Simulation summary

Task: estimate the DFT-r2SCAN result for the recoil ejection of H from the surface of H-passivated Si(100)-2×1 (one H on every dimer atom) after an uptake of 3.4 HCl/nm² (kick along the outward normal to the H atom, which has 1 H-Si bond to the surface and lies 2.10 Å below the highest atom, 1.18 nm² cell at 0 K) (remark: Bader's method divides the host's own bonds unreliably).
Answer: average net atomic charge (Bader) per Si atom bonded to it before the recoil is applied 0.64 e